| crystal | case | theory | remark | result |
|---|---|---|---|---|
| MoHCp2Cl adsorbed on Mo(110) | - | rev-vdW-DF2 | an adsorbate's ring lies on the surface, and has nearly left its metal; some starts fell apart, so it may be short-lived | shortest bond from adsorbate Mo to surface Mo 2.46 Å; shortest bond from adsorbate C to surface Mo 2.17 Å; shortest bond from adsorbate Cl to surface Mo 2.54 Å; shortest bond from adsorbate H to surface Mo 1.88 Å; longest Mo-C bond length within the adsorbate 2.43 Å; longest C-C bond length within the adsorbate 1.52 Å |
| MoF$_{5}$* on Mo$_{3}$Si(110) (Si-terminated) with 14.8 H per nm² pre-adsorbed | 1.35 nm² cell | rev-vdW-DF2 | the layer rearranges into a higher form than its reference, and a lower one may exist; it may split as it lands | shortest bond from adsorbate Mo to surface Mo 2.49 Å; shortest bond from adsorbate Mo to surface Si 2.93 Å; shortest bond from adsorbate F to surface Mo 2.13 Å; shortest bond from adsorbate F to surface Si 1.71 Å; longest Mo-F bond length within the adsorbate 2.23 Å |